Computed values

## amorphous ternary oxide containing indium and gallium in a mole ratio of 1 to 5, O atom (bonded to 1 In and 2 Ga; 2.87 Å from the defect) at an O vacancy (charge +2; the missing O was bonded to 3 Ga; nearest metals Ga at 2.1 Å, Ga at 2.3 Å, Ga at 2.7 Å, Ga at 2.7 Å and Ga at 3.8 Å)
HSE06 on r2SCAN geometries results
remark: such values missed their lab check; a learned potential made the glass; the sign means little, as η is near 1
electric quadrupole coupling constant C_Q of the O-17 nucleus: 5.68 MHz

## amorphous ternary oxide containing gallium and zinc in a mole ratio of 5 to 1, O atom (bonded to 3 Ga at 1.89 to 1.94 Å) (the lower in coupling of 2 such), melt-quench model no. 6, without defects
HSE06 on r2SCAN geometries results
remark: such values missed their lab check; a learned potential made the glass
electric quadrupole coupling constant C_Q of the O-17 nucleus: 4.66 MHz

## non-crystalline In–Ga–Zn oxide with [In]:[Ga]:[Zn] = 1:2:1, O atom (bonded to 2 In and 1 Ga; 2.91 Å from the defect) at an O vacancy (charge 0; the missing O was bonded to 1 In and 2 Ga; nearest metals Ga at 1.4 Å, Ga at 1.5 Å, In at 3.3 Å, In at 3.4 Å and Ga at 3.5 Å)
DFT (r2SCAN) results
remark: such values missed their lab check; a learned potential made the glass; includes a lasting rearrangement of the glass
electric quadrupole coupling constant C_Q of the O-17 nucleus: 5.94 MHz
electric-field-gradient (EFG) asymmetry η: 0.86

## amorphous ternary oxide containing indium and zinc in a mole ratio of 5 to 1, O atom (bonded to 3 In and 1 Zn; 3.58 Å from the defect) at an O vacancy (charge +2; the missing O was bonded to 3 In; nearest metals In at 1.9 Å, In at 2.1 Å, In at 3.0 Å, In at 3.6 Å and In at 3.7 Å)
DFT (r2SCAN) results
remark: such values missed their lab check; a learned potential made the glass; includes a lasting rearrangement of the glass
electric quadrupole coupling constant C_Q of the O-17 nucleus: -2.81 MHz
electric-field-gradient (EFG) asymmetry η: 0.89

## amorphous ternary oxide containing gallium and zinc in a mole ratio of 1 to 1, O atom (bonded to 2 Ga and 1 Zn; 3.60 Å from the defect) at an O vacancy with one H 3.9 Å away (charge -1; as H on metal; the missing O was bonded to 3 Ga; the metals nearest to the vacant site are Ga at 1.3 Å, Ga at 1.5 Å, Zn at 1.8 Å, Zn at 3.2 Å and Zn at 3.3 Å)
LAK on r2SCAN geometries results
remark: such values missed their lab check; a learned potential made the glass; metals trap two of the electrons
electric quadrupole coupling constant C_Q of the O-17 nucleus: 5.10 MHz

## non-crystalline In–Ga–Zn oxide with [In]:[Ga]:[Zn] = 3:1:1, O atom (bonded to 3 In; 2.74 Å from the defect) at an O vacancy holding one H (charge -1; as H on metal; the missing O was bonded to 2 In and 2 Zn; nearest metals Zn at 1.7 Å, In at 1.9 Å, Zn at 2.2 Å, In at 2.4 Å and Zn at 3.3 Å)
HSE06 on r2SCAN geometries results
remark: such values missed their lab check; a learned potential made the glass; it may ionize in a larger cell; metals trap two of the electrons, and in HSE06 such forms are almost never as stable as charge +1
electric quadrupole coupling constant C_Q of the O-17 nucleus: 4.85 MHz

## amorphous ternary oxide containing indium and gallium in a mole ratio of 2 to 1, O atom (bonded to 4 In at 2.11 to 2.53 Å), melt-quench model no. 4, without defects
DFT (r2SCAN) results
remark: such values missed their lab check; a learned potential made the glass
electric quadrupole coupling constant C_Q of the O-17 nucleus: 2.72 MHz
electric-field-gradient (EFG) asymmetry η: 0.82

## amorphous ternary oxide containing indium and gallium in a mole ratio of 3 to 1, O atom (bonded to 3 In and 1 Ga; 2.58 Å from the defect) at an O vacancy with one H 2.3 Å away (charge -1; as H on metal; the missing O was bonded to 3 In; the metals nearest to the vacant site are In at 1.3 Å, In at 2.0 Å, In at 2.5 Å, In at 3.7 Å and In at 3.8 Å)
DFT (r2SCAN) results
remark: such values missed their lab check; a learned potential made the glass; the structure isn't a minimum in HSE06; it may ionize in a larger cell; metals trap two of the electrons, and in HSE06 such forms are almost never as stable as charge +1
electric quadrupole coupling constant C_Q of the O-17 nucleus: 2.63 MHz
electric-field-gradient (EFG) asymmetry η: 0.21

## non-crystalline In–Ga–Zn oxide with [In]:[Ga]:[Zn] = 3:2:1, O atom (bonded to 2 Ga and 1 Zn at 1.81 to 2.03 Å), melt-quench model no. 8, without defects
HSE06 on r2SCAN geometries results
remark: such values missed their lab check; a learned potential made the glass
electric quadrupole coupling constant C_Q of the O-17 nucleus: 5.47 MHz

## non-crystalline In–Ga–Zn oxide with [In]:[Ga]:[Zn] = 2:3:1, O atom (bonded to 2 In and 1 Ga; 2.81 Å from the defect) at an O vacancy holding one H (charge -1; as H on metal; the missing O was bonded to 2 In, 1 Ga and 1 Zn; nearest metals In at 2.1 Å, Zn at 2.1 Å, Ga at 2.3 Å, In at 2.9 Å and Ga at 3.4 Å)
DFT (r2SCAN) results
remark: such values missed their lab check; a learned potential made the glass; it may ionize in a larger cell; metals trap two of the electrons, and in HSE06 such forms are almost never as stable as charge +1
electric quadrupole coupling constant C_Q of the O-17 nucleus: 5.38 MHz
electric-field-gradient (EFG) asymmetry η: 0.61

## non-crystalline In–Ga–Zn oxide with [In]:[Ga]:[Zn] = 2:1:3, O atom (bonded to 2 In and 2 Zn; 3.31 Å from the defect) at an O vacancy (charge 0; the missing O was bonded to 3 In and 1 Zn; nearest metals In at 1.9 Å, Zn at 2.3 Å, In at 2.4 Å, In at 2.5 Å and Zn at 2.8 Å)
DFT (r2SCAN) results
remark: such values missed their lab check; a learned potential made the glass; it may ionize in a larger cell
electric quadrupole coupling constant C_Q of the O-17 nucleus: -2.38 MHz
electric-field-gradient (EFG) asymmetry η: 0.24

## amorphous ternary oxide containing indium and zinc in a mole ratio of 1 to 1, O atom (bonded to 1 In and 2 Zn; 3.15 Å from the defect) at an O vacancy holding one H (charge -1; as H on metal; the missing O was bonded to 1 In and 2 Zn; nearest metals Zn at 1.8 Å, In at 2.4 Å, Zn at 2.4 Å, In at 3.4 Å and Zn at 3.7 Å)
HSE06 on r2SCAN geometries results
remark: such values missed their lab check; a learned potential made the glass; it may ionize in a larger cell; metals trap two of the electrons, and in HSE06 such forms are almost never as stable as charge +1
electric quadrupole coupling constant C_Q of the O-17 nucleus: 4.74 MHz